| Crystal | Space group | System | measured | Theory | Remark | Result |
|---|---|---|---|---|---|---|
| beta-germanium nitride | No. 176 | P = 5 GPa | - | hybrid DFT (HSE06) | - | calculated band gap 4.1 eV |
| Cd3S2Se | P31m | - | - | DFT (r2SCAN) | without LO-TO splitting | highest zone-center phonon frequency 282 cm⁻¹ |
| Lu2Ni2GeSi | P-6m2 | on the lattice of La2Ni2GeSi | - | hybrid DFT (HSE06) | - | calculated band gap 0.0 eV |
| tetragonal LaIrIn3 | No. 107 | - | - | hybrid DFT (HSE06) | - | volume 24 Å³ per atom |
| Rh3Cu2In | P4/mmm | - | - | DFT (LDA) | - | net magnetic moment 0.2 μB per atom |
| δ-tungsten mononitride | - | - | formation enthalpy -24.5 kJ/mol (δ, WC-type, 298 K) | RPA@r2SCAN | doubtful: it includes the strain energy of another functional's geometry | formation energy -0.1 eV per atom |
| orthorhombic WRu3 | No. 65 | in the WMo3 lattice | - | DFT (r2SCAN) | - | calculated band gap 0.0 eV |
| V3Mo3Ge2 | R32 | - | - | DFT-PBEsol | - | volume 14 Å³ per atom |
| trigonal ZrPtS2Se2 | No. 164 | - | - | r2SCAN+D3(BJ) | - | formation energy -1.2 eV per atom |
| hexagonal FrLuS2 | No. 194 | - | - | LAK | doubtful: it includes the strain energy of another functional's geometry | formation energy -2.0 eV per atom |
| Ta2MoN3 | P-62c | - | - | OFR2 | - | formation energy -1.0 eV per atom |
| hexagonal Ba2Ga3Si | No. 191 | - | - | DFT-PBEsol | - | density of states within about 0.4 eV of the Fermi level 0.515 states/eV per atom; shear modulus (Hill average) 37.22 GPa; Young's modulus (Hill average) 88.24 GPa; highest zone-centre vibration of the computed cell 315.9 cm⁻¹; energy of mixing from BaSi2 and BaGa2 in the P-3m1 structure -37.35 meV/atom; Poisson's ratio (Hill average) 0.185 |
| Sc3WO | Pm-3m | on the lattice of Sc3NbO | - | r2SCAN+D3(BJ) | - | density of states within about 0.2 eV of the Fermi level 0.611 states/eV per atom |
| monoclinic CdBiSbF8 | No. 8 | in the MgBiSbF8 lattice | - | rVV10 | - | calculated band gap 3.9 eV |
| orthorhombic Mg3GeO | No. 74 | - | - | DFT (r2SCAN) | - | density 3.621 g/cm³; mean distance to the nearest neighbour 2.250 Å; lattice constant a 5.933 Å; lattice constant b 8.394 Å; lattice constant c 5.950 Å; mean distance from Mg to its 2 nearest neighbours 2.103 Å |
| LiGaSSe | R3m | - | - | r2SCAN+D3(BJ) | - | density 4.062 g/cm³; mean distance to the nearest neighbour 2.453 Å; lattice constant a 3.591 Å; lattice constant c 41.22 Å; mean distance from the Li site to its 4 nearest neighbours 2.457 Å |
| monoclinic CdHgSe2 | No. 8 | - | - | HISS | - | calculated band gap 1.0 eV |
| monoclinic TaNbW2C2 | No. 6 | - | - | hybrid DFT (HSE06) | - | volume 13 Å³ per atom |
| rhombohedral Cd3GeI8 | No. 166 | (0001)-plane biaxial strain: +1% | - | r2SCAN+rVV10 | - | lowest optical phonon at the zone centre (negative if imaginary) 37.28 cm⁻¹ |
| orthorhombic Ga2SeTe2 | No. 44 | - | - | DFT (LDA) | doubtful | hole mass (harmonic mean over directions) 0.255 m_e |
| AuCuAl | P3m1 | - | - | hybrid DFT (HSE06) | - | formation energy -0.2 eV per atom |
| tetragonal Ti3Mo2Co | No. 123 | - | - | DFT (r2SCAN) | - | formation energy -0.2 eV per atom |
| rhombohedral Hg3ZnSe4 | No. 160 | (11-20)-plane biaxial strain: -1% | - | Stillinger-Weber (force field) | - | lowest optical phonon at the zone centre (negative if imaginary) 30.90 cm⁻¹ |
| rhombohedral LuScB2O6 | No. 148 | - | - | CAM-B3LYP | - | lowest optical phonon at the zone centre (negative if imaginary) 143.7 cm⁻¹ |
| tetragonal CsRbK2OI2 | No. 107 | - | - | N12 | - | elastic constant C33 13.30 GPa; elastic constant C44 1.31 GPa; Poisson's ratio (Hill average) 0.307 |
| hexagonal Gd2Ni2GeSi | No. 187 | - | - | DFT (r2SCAN) | - | transverse speed of sound in a polycrystal 2.124 km/s; elastic Debye temperature 267.1 K |
| SrIr2As2 | I4/mmm | - | - | OFR2 | - | volume 20 Å³ per atom |
| tetragonal B4AsBi3 | No. 121 | - | - | DFT (r2SCAN) | - | formation energy 0.6 eV per atom |
| monoclinic LaYO3 (lanthanum yttrium oxide) | No. 11 | - | - | DFT (r2SCAN) | without LO-TO splitting | highest zone-center phonon frequency 600 cm⁻¹ |
| CaAl2TiO6 | R3 | - | - | MACE-MPA-0 (machine-learned potential) | - | volume 10 Å³ per atom |
| trigonal RbKCsRhH6 | No. 156 | - | - | DFT (LDA) | - | calculated band gap 1.5 eV |
| chalcopyrite CuGaSe2 | I-42d | +0.8% uniaxial strain along [100] | - | r2SCAN+D3(BJ)-ATM | - | energy relative to the unstrained cell 0.240 meV/atom; uniaxial stress, positive in tension 0.449 GPa |